When Ir incorporated on the Cd sublattice (Ir_Cd) in CdCN2 (R-3m) (1 in 8) is calculated with r²SCAN (remark: doubtful: the moment doesn't fit the electron count, so bands are partly filled on this k-mesh), the net spin moment of the cell is 0.704 μB and the largest spin moment on one atom is 0.200 μB.
We ran r²SCAN on Zn incorporated on the Si sublattice (Zn_Si) in thortveitite-type In2Si2O7 (1 in 8) and found that its net spin moment of the cell is 2 μB and its largest spin moment on one atom is 0.494 μB.
We ran r2SCAN+D3(BJ) on a neutral P vacancy (V_P) (site 6 of 7) in Ga4B3P7 (Cm) (42-atom cell) and found that its net spin moment of the cell is 1 μB and its largest spin moment on one atom is 0.328 μB.
When vanadium incorporated on the Ti sublattice (next to 2 As, 3 Ga and 10 Ti) in Ti10Ga3As3 (P-62m) (1 in 20) is calculated with GGA-PBEsol (remark: doubtful), the net spin moment of the cell is 0.508 μB.